Simulation summary

## RbLiCdTe2 (space group I-4m2)
r²SCAN+rVV10 shifted to the HSE06 gap results
long-wavelength refractive index: 2.38
clamped-ion dielectric permittivity ε(∞): 5.68
n at 589 nm: 2.61
static electronic birefringence: 0.025
birefringence at 589 nm: 0.057
threshold energy for direct absorption of 1 per micrometer: 2.39 eV

## Cs2NaRh3F12 (space group No. 166)
r²SCAN shifted to the HSE06 gap results
long-wavelength refractive index: 1.67
clamped-ion dielectric permittivity ε(∞): 2.80
n at 589 nm: 1.72
static electronic birefringence: 0.058
birefringence at 589 nm: 0.089
Abbe's number: 19

## Zn2CrSbO6 (space group No. 11)
r²SCAN+U shifted to the HSE06 gap results
long-wavelength refractive index: 2.07
clamped-ion dielectric permittivity ε(∞): 4.29
n at 589 nm: 2.12
static electronic birefringence: 0.017
birefringence at 589 nm: 0.021
Abbe's number: 30

## KTl2NpF8 (space group No. 119)
r²SCAN shifted to the HSE06 gap results
long-wavelength refractive index: 1.79
clamped-ion dielectric permittivity ε(∞): 3.21
n at 589 nm: 2.06
static electronic birefringence: 0.033
birefringence at 589 nm: 0.121
threshold energy for direct absorption of 1 per micrometer: 2.05 eV

## Na4Cr3VO8 (space group No. 166)
r²SCAN+U shifted to the HSE06 gap results
long-wavelength refractive index: 1.96
clamped-ion dielectric permittivity ε(∞): 3.84
n at 589 nm: 2.00
static electronic birefringence: 0.164
birefringence at 589 nm: 0.186
Abbe's number: 28

## C8H12N6O3 (space group No. 2)
r²SCAN+rVV10 shifted to the HSE06 gap results
long-wavelength refractive index: 1.71
clamped-ion dielectric permittivity ε(∞): 2.93
n at 589 nm: 1.75
static electronic birefringence: 0.216
birefringence at 589 nm: 0.249
Abbe's number: 27

## Li2PbNpS4 (space group No. 10)
r²SCAN shifted to the HSE06 gap results
long-wavelength refractive index: 2.59
clamped-ion dielectric permittivity ε(∞): 6.69
n at 589 nm: 2.80
static electronic birefringence: 0.229
birefringence at 589 nm: 0.249
threshold energy for direct absorption of 1 per micrometer: 1.79 eV

## AgMg2Nb2O8 (space group No. 2)
r²SCAN shifted to the HSE06 gap results
long-wavelength refractive index: 2.18
clamped-ion dielectric permittivity ε(∞): 4.73
n at 589 nm: 2.44
static electronic birefringence: 0.260
birefringence at 589 nm: 0.436
threshold energy for direct absorption of 1 per micrometer: 2.13 eV